Calculated properties

Q: What does Tsu-Esaki tunnelling with the PBEsol/HSE06 barrier and PBEsol band mass give for the TiN/HfO₂ (2.4 nm)/SiO₂ (0.7 nm) stack with 1 Sc in the cap plane, 4 W in the contact plane and 2 O in the second plane?
A: The log10 of the gate leakage is -6.53 A/cm².

Q: What does Tsu-Esaki tunnelling with the PBEsol/HSE06 barrier and PBEsol band mass give for the WC/HfO₂/SiO₂ stack (t_HfO₂ = 1.8 nm, t_SiO₂ = 0.7 nm) with 1 cap-plane Sc and 3 oxygen-plane N atoms?
A: The log10 of the gate leakage is -4.17 A/cm².